- Si2N2O (space group Cmc21), Al on Si's site next to a vacancy of O, charge -1, C1 symmetry, atom: the defect's Al, with 3 N as neighbours: r²SCAN single-atom spring constant k_max along the stiffest direction with all other atoms clamped 23.2 eV/Å², self-force constant along the middle principal axis with the rest of the lattice frozen 20.9 eV/Å², smallest eigenvalue of the on-site force-constant matrix with all other atoms held fixed 15.2 eV/Å²
- zincblende Si0.5Ge0.5, P_Ge–O_i, an ordered alloy, charge +1, Cs symmetry, atom: the defect's O, with 1 Si and 1 Ge as neighbours: r²SCAN single-atom spring constant k_max along the stiffest direction with all other atoms clamped 49.3 eV/Å², self-force constant along the middle principal axis with the rest of the lattice frozen 5.85 eV/Å², smallest eigenvalue of the on-site force-constant matrix with all other atoms held fixed 1.24 eV/Å²